Computed values

* a Ga vacancy near the interface of SiO2 on GaN(1-100), 0.6 Å into the GaN from interface 2, at a site bonded to 3 N + 1 O: HISS (remark: one site in one model; a metastable level in HSE06; includes a wider rearrangement of the stack; not converged with the cell's size; the same calculation in HSE06 missed its lab check) transition level above valence band of GaN (0/-1) 3.88 eV
* an N vacancy near the interface of Si3N4 on the polar faces of GaN, 1.4 Å into the amorphous Si3N4 from interface 2, the N face, (000-1), of GaN against Si3N4: DFT (r2SCAN) (remark: one site in one model; a metastable level in HSE06; the same calculation in HSE06 missed its lab check) transition level above valence band of GaN (0/-1) 1.63 eV